Calculated properties

amorphous Al2O3 film surface with an areal OH density of 7.2/nm², reaction O-H* + Mo(PhEt)2 → O-Mo(PhEt)(PhEt·H)* (Mo(PhEt)2 = bis(ethylbenzene)molybdenum) at a full inhibitor layer of aniline (bound by aniline + OH* → C6H6N* + H2O; 4.5 per nm²), less one molecule per cell,, simulation cell cross-section 1.11 nm² by HSE06-D3(BJ)//r²SCAN+rVV10 (remark: not checked against measurements; from a constrained structure, not a true saddle; one patch of a glass that a learned potential made; the slab has a lower form) => transition-state energy (relative to the separated reactants) 6.20 eV, activation barrier (from the adsorbed state) 7.17 eV, shift of the transition-state energy by the inhibitor (inhibited less uninhibited surface, each at its best site) 5.84 eV
organosilica glass (SiCOH) with Si:CH3 = 3:1 (model composition Si30C10O55H30), reaction Si-CH3 + NH3 → Si-NH2 + CH4 of one molecule with one Si-CH3 bond, one bond chosen for product stability, 1.83 Å long, coordination 3 O + 1 C at the attacked Si and 3 H + 1 Si at the leaving C, angles to the bond at that C 109°, 112°, 113° by PBE0-D3(BJ) on r²SCAN+rVV10 geometries (remark: barely checked against measurements; the glass is a bond-switching model; probably about 0.2 eV too low, to judge by coupled cluster on molecules) => transition-state energy (relative to the free gas and the empty glass) 2.11 eV, activation barrier (from the molecule's lowest state beside the bond) 2.09 eV
amorphous carbon-doped silicon oxide (SiCOH) with a methyl/Si molar ratio of two thirds (represented by Si27C18O45H54), reaction Si-O + CH3OH → Si-OCH3 + H-O of one molecule with one Si-O bond, for one 1.63 Å Si–O bond chosen for its low-energy transition state, attacked Si coordinated by 4 O, leaving O by 2 Si, Si–O–Si angle 134° by PBE0-D3(BJ) on r²SCAN+rVV10 geometries (remark: barely checked against measurements; the glass is a bond-switching model; probably about 0.2 eV too low, to judge by coupled cluster on molecules) => transition-state energy (relative to the free gas and the empty glass) 0.93 eV, activation barrier (from the molecule's lowest state beside the bond) 1.42 eV
sp²-hybridized amorphous BN, reaction B-N + HF → B-F + H-N of one molecule with one B-N bond, one bond chosen as representative, 1.46 Å long, coordination 3 N at the attacked B and 3 B at the leaving N, angles to the bond at that N 121° and 129° by PBE0-D3(BJ) on r²SCAN+rVV10 geometries (remark: barely checked against measurements; the glass is a bond-switching model; probably about 0.2 eV too low, to judge by coupled cluster on molecules) => transition-state energy (relative to the free gas and the empty glass) 0.74 eV, activation barrier (from the molecule's lowest state beside the bond) 1.16 eV
amorphous SiO2 film surface with an areal OH density of 4.1/nm², reaction Ru(tmm)(CO)3 → Ru(tmm)(CO)2* + CO (Ru(tmm)(CO)3 = tricarbonyl(trimethylenemethane)ruthenium) at a full inhibitor layer of butanoic acid (bound by nPrCOOH + OH* → C4H7O2* + H2O; 3.4 per nm²), simulation cell cross-section 1.45 nm² by rev-vdW-DF2//r²SCAN+rVV10 (remark: not checked against measurements; an unconfirmed saddle; one patch of a glass that a learned potential made; the slab has a lower form) => transition-state energy (relative to the separated reactants) 1.47 eV, activation barrier (from the adsorbed state) 2.11 eV, shift of the transition-state energy by the inhibitor (inhibited less uninhibited surface, each at its best site) 0.38 eV
bare W(110) surface, reaction [C5H13O2Si]* + Mo(CO)6 → [C5H13O2Si]Mo(CO)5* + CO at a full inhibitor layer of trimethoxy(propyl)silane (bound by Si(nPr)(OMe)3 → SiC5H13O2* + CH2O* + ½ H2; 2.0 per nm²), simulation cell cross-section 1.48 nm² by optB88-vdW//r²SCAN+rVV10 (remark: not checked against measurements; an unconfirmed saddle) => transition-state energy (relative to the separated reactants) 0.87 eV, activation barrier (from the adsorbed state) 1.68 eV
bare TiN(100), reaction [C4H9S]* + Ru(tmm)(CO)3 → [C4H9S]Ru(tmm)(CO)2* + CO (Ru(tmm)(CO)3 = tricarbonyl(trimethylenemethane)ruthenium) at a full inhibitor layer of butanethiol (bound by BuSH → C4H9S* + ½ H2; 5.6 per nm²), less one molecule per cell,, 1.78 nm² cell by rev-vdW-DF2//r²SCAN+rVV10 (remark: not checked against measurements; from a constrained structure, not a true saddle; the reference layer relaxed to a lower form) => transition-state energy (relative to the separated reactants) 3.07 eV, activation barrier (from the adsorbed state) 3.45 eV
wz-CoO(0001) with 5.7 bridging OH nm⁻², as a model of the native oxide on cobalt, reaction [C6H5N]H* + Hf(NMe2)4 → [C6H5N]Hf(NMe2)3* + HNMe2 (Hf(NMe2)4 = tetrakis(dimethylamido)hafnium) at a full inhibitor layer of aniline (bound by aniline + OH* → C6H6N* + H2O; 3.6 per nm²), simulation cell cross-section 1.40 nm² by r²SCAN+rVV10 (remark: not checked against measurements) => transition-state energy (relative to the separated reactants) 1.70 eV, activation barrier (from the adsorbed state) 2.51 eV, reaction energy (from the separated reactants to the adsorbed products) 1.59 eV, reaction energy (from the separated reactants to the separated products) 1.32 eV